DFT results

one hydrogen atom on suspended defect-free monolayer 1H-WS2 (transition-state structure for through-plane transport) was studied in r2SCAN+rVV10 (remark: bonds of the sheet break open), where its substrate deformation energy equals 1.09 eV and its net magnetic moment equals 1 Bohr magnetons.

one Ti atom on free-standing pristine monolayer 1H-WSe2, at 4% biaxial tension (at the transition state for passing through) was studied in r2SCAN+rVV10, where its energy cost of deforming the sheet equals 3.27 eV.